Calculated properties

[Ag(C<sub>2</sub>H<sub>2</sub>N<sub>3</sub>)(H<sub>2</sub>O)](aq), linear, singlet, ligand bound by 1 ring N; ligand, in any protonation state: 1,2,4-triazole
functional: B3LYP-D4/C-PCM with no outer waters
bond length from Ag to the ligand's ring N: 2.077 Å
bond length from Ag to water: 2.173 Å

aqueous [Ag(C3H4N2)(H2O)3]⁺, roughly tetrahedral, singlet, ligand bound by 1 ring N, protonated at ring N; ligand, in any protonation state: pyrazole
functional: B3LYP-D4/C-PCM with no outer waters
bond length from Ag to the ligand's ring N: 2.179 Å
shortest bond length from Ag to water: 2.463 Å
longest bond length from Ag to water: 2.488 Å